Simulation summary

MoNb3Si2 (Fmm2, orthorhombic) by TM -> calculated band gap E_g 0.0 eV
CaBi2TiO6 (P-6m2) by DFT-HSE06 (remark: doubtful: two programs disagree under PBEsol) -> calculated band gap E_g 1.4 eV